We ran r²SCAN molecular dynamics on the recoil ejection of MgF4 from the surface of initially clean MgO(100) in which O is replaced by 2 F, 11.4 per square nanometre (kick along the outward normal to the group MgF4 as a whole with ligands that it shared with its neighbours, which has 1 Mg-F and 7 F-Mg bonds to the surface and whose Mg lies 0.45 Å below the highest atom, 1.41 nm² cell at 0 K, one trajectory after a recoil of 23.88 eV) (remark: the fragment may still share charge with the slab where its flight was stopped) and found that its peak restoring force on the MgF4 group is 6.98 eV/Å, its MgF4 displacement along the outward normal at peak force is 0.780 angstrom, its θ of ejected MgF4 (from the normal, on clearing the surface) is 2 °, its translational kinetic energy of MgF4 parallel to the surface at the moment of escape is 0.01 eV, its internal kinetic energy of MgF4 at the moment of escape is 1.73 eV and its substrate kinetic energy as MgF4 escapes from the surface is 1.31 eV.